At the transition-state theory on optB88-vdW//r²SCAN+rVV10 (no better than guessing on published processes) level, the initial uptake of tetrakis(tert-butoxo)hafnium with no inhibitor on TiN(111) bearing a full monolayer of O on the next N sites, one third of them capped with H, vs. amorphous HfO₂ at 6.7 OH/nm² (precursor at 10 Pa) (remark: r2SCAN+rVV10 missed its lab check on sticking probabilities; first steps on ideal surfaces, not a film's selectivity; one patch of a glass that a learned potential made; this approach missed its lab check on selectivity) shows a log10(rate on oxidised TiN / rate on HfO₂) at 150 °C of 0.0, a log10(rate on oxidised TiN / rate on HfO₂) at 250 °C of 0.0 and a log10(rate on oxidised TiN / rate on HfO₂) at 350 °C of -0.1.